Compound & Space group & Method & E_form [eV per atom] \\
\hline
monoclinic HfTi2O5 & No. 8 & r2SCAN & -3.27 \\